Computed values

Within DFT (r2SCAN), the complex formed by substitutional Au and F at an interstitial site in Si-I (+1 charge state, slightly distorted from C3v to Cs) (remark: further local modes may be missing) is found to have a d(F–Si) at the defect (64-atom host supercell, 1 k-point) of 1.619 angstrom and a total spin magnetic moment of 1 Bohr magnetons.
Within PBEsol at r2SCAN's lattice, interstitial F in alpha-quartz SiO2 in P3221 (charge -1, C1 symmetry) is found to have a F–Si bond length at the defect of 1.716 angstrom.
Within DFT (r2SCAN), the complex formed by F on the C site and P on the C site in 4H-SiC (polytype 4H, defect charge 0, local symmetry C1) (remark: the structure may be metastable in r2SCAN) is found to have a F–Si bond length at the defect of 1.597 angstrom and a total spin magnetic moment of 0 Bohr magnetons.